Simulation summary

According to HSE06, CdAu$_2$SiTe$_4$ in I$\bar{4}$ has a calculated least direct gap of 0.56 eV.